DFT results

[r²SCAN] SrCu(SeO3)2 in C2/c, at 300 K: frequency below which heat is carried (50%) = 51 cm-1, frequency below which heat is carried (90%) = 180 cm-1
[r2SCAN+U and HSE06] CaMoF6 in R-3: electronic permittivity = 2.10, ionic permittivity = 3.34, refractive index = 1.45, birefringence = 0.016, reflectance below the gap = 0.034, electronic polarisability = 8.36 Å³ per formula unit